* a 3-layer stack of GaS in AbbA BccB CaaC stacking, sites lettered from the bottom, anions in capitals: rev-vdW-DF2 with spin-orbit coupling (remark: not checked against measurements) VB maximum position w.r.t. the vacuum above the slab (at 0.13 of the Γ→K segment) -6.008 eV, fraction of the VBM state localized on layer 1 from the bottom 23 %, fraction of the VBM state localized on layer 2 from the bottom 51 %, fraction of the VBM state localized on layer 3 from the bottom 26 %, E$_C$(Γ) − E$_{vac}$,top -4.162 eV, layer 1 contribution to the CBM (layers counted from the bottom) 32 %
* AbA CaC AbA-stacked WSe$_2$/MoSe$_2$/WSe$_2$ heterotrilayer, registry given bottom first, anions in caps, strained to a shared lattice constant a: LDA (remark: not checked against measurements) vacuum-aligned VBM (upper-side vacuum) -5.198 eV, conduction-band minimum (CBM) measured from the upper-surface vacuum level -4.186 eV
* a 5-layer stack of WS2 in AbA BcB AbA BaB AcA stacking, sites lettered from the bottom, anions in capitals: rev-vdW-DF2 (remark: not checked against measurements) vacuum-aligned VBM (upper-side vacuum) -5.401 eV, conduction-band minimum (CBM) measured from the upper-surface vacuum level -4.332 eV
* an antiparallel bilayer of PtSe2 on ZrS2 in AbC BaC stacking, sites lettered from the bottom, anions in capitals, strained to a common lattice: r2SCAN+rVV10 (remark: not checked against measurements) VB maximum position w.r.t. the vacuum above the slab (at 0.10 of the Γ→K segment) -5.956 eV, fraction of the VBM state localized on layer 1 from the bottom 0.00 %, fraction of the VBM state localized on layer 2 from the bottom 100 %, energy of the conduction band bottom at M with the top-side vacuum level set to zero -5.371 eV, layer 1 contribution to the CBM (layers counted from the bottom) 99 %, layer 2 contribution to the CBM (layers counted from the bottom) 1 %
* a 7-layer stack of WSe2 in AbA BcB CaC AbA BcB CaC AbA stacking, sites lettered from the bottom, anions in capitals: rev-vdW-DF2 with spin-orbit coupling (remark: not checked against measurements) valence band edge E$_v$(K) relative to the vacuum above the top surface -5.085 eV, fraction of the VBM state localized on layer 1 from the bottom 0.00 %, fraction of the VBM state localized on layer 2 from the bottom 0.00 %, fraction of the VBM state localized on layer 3 from the bottom 0.00 %, fraction of the VBM state localized on layer 4 from the bottom 0.00 %, fraction of the VBM state localized on layer 5 from the bottom 0.00 %
* ML GeS (structure type: SnS), geometry optimization started from a polar phase: PBEsol (remark: not checked against measurements) vacuum-aligned VBM (upper-side vacuum) -4.604 eV, conduction-band minimum (CBM) measured from the upper-surface vacuum level -3.358 eV
* a 3-layer stack of GaSe in AbbA BccB CaaC stacking, sites lettered from the bottom, anions in capitals: HSE06 on r2SCAN+rVV10 geometries (remark: not checked against measurements) top of the valence band at 0.12 of the distance from Γ to M referred to the vacuum level above -5.828 eV, fraction of the VBM state localized on layer 1 from the bottom 24 %, fraction of the VBM state localized on layer 2 from the bottom 51 %, fraction of the VBM state localized on layer 3 from the bottom 26 %, E$_C$(Γ) − E$_{vac}$,top -3.586 eV, layer 1 contribution to the CBM (layers counted from the bottom) 31 %
* SnSe$_2$ on ZrSe$_2$ (antiparallel heterobilayer, AbC AcB stacking), registry given bottom first, anions in caps, strained to a shared lattice constant a: rev-vdW-DF2 with spin-orbit coupling (remark: not checked against measurements) valence band maximum at the Γ point with respect to the top-surface vacuum level -5.621 eV, fraction of the VBM state localized on layer 1 from the bottom 98 %, fraction of the VBM state localized on layer 2 from the bottom 2 %, energy of the conduction band bottom at M with the top-side vacuum level set to zero -5.409 eV, layer 1 contribution to the CBM (layers counted from the bottom) 3 %, layer 2 contribution to the CBM (layers counted from the bottom) 97 %
* bilayer of α-In2Se3-type Ga2S3 (fourfold side down) in AbBcA CbBaC stacking, stacking order: bottom → top, anions: uppercase: LDA (remark: not checked against measurements) vacuum-aligned VBM (upper-side vacuum) -6.924 eV, conduction-band minimum (CBM) measured from the upper-surface vacuum level -6.719 eV
* 5-layer MoSe$_2$ van der Waals homostructure with an AbA/BcB/CaC/AbA/BcB stacking pattern, stacking order: bottom → top, anions: uppercase: HSE06 on r2SCAN+rVV10 geometries (remark: not checked against measurements) valence band maximum at the Γ point with respect to the top-surface vacuum level -5.500 eV, fraction of the VBM state localized on layer 1 from the bottom 1 %, fraction of the VBM state localized on layer 2 from the bottom 8 %, fraction of the VBM state localized on layer 3 from the bottom 30 %, fraction of the VBM state localized on layer 4 from the bottom 46 %, fraction of the VBM state localized on layer 5 from the bottom 16 %
* antiparallel bilayer of InSe in AbbA BaaB stacking, stacking order: bottom → top, anions: uppercase: rev-vdW-DF2 with spin-orbit coupling (remark: not checked against measurements) VB maximum position w.r.t. the vacuum above the slab (at 0.19 of the Γ→K segment) -5.840 eV, fraction of the VBM state localized on layer 1 from the bottom 50 %, fraction of the VBM state localized on layer 2 from the bottom 50 %, E$_C$(Γ) − E$_{vac}$,top -4.878 eV, layer 1 contribution to the CBM (layers counted from the bottom) 50 %, layer 2 contribution to the CBM (layers counted from the bottom) 50 %
* AbA BaB AbA-stacked WS$_2$/MoS$_2$/WS$_2$ heterotrilayer, registry given bottom first, anions in caps, strained to a shared lattice constant a: rev-vdW-DF2 with spin-orbit coupling (remark: not checked against measurements) valence band maximum at the Γ point with respect to the top-surface vacuum level -5.520 eV, fraction of the VBM state localized on layer 1 from the bottom 24 %, fraction of the VBM state localized on layer 2 from the bottom 52 %, fraction of the VBM state localized on layer 3 from the bottom 24 %, CBM energy at 0.53 of the distance from Γ to K, referenced to the top-surface vacuum level -4.435 eV, layer 1 contribution to the CBM (layers counted from the bottom) 22 %